DFT results

single-layer NbOI2 with the NbOI2 structure (at +2% strain along the halogen-bridged axis with the other axis held, uniform polarization reversal at fixed lattice, at the transition state) was studied in r2SCAN+rVV10 (remark: not checked against measurements), where its minimum bond length d(Nb–O) for Nb in 6-fold coordination equals 1.84 angstrom, its maximum Nb-O distance for Nb with 6 neighbors equals 2.05 angstrom, its minimum bond length d(Nb–I) for Nb in 6-fold coordination equals 2.78 angstrom and its maximum Nb-I distance for Nb with 6 neighbors equals 2.91 angstrom.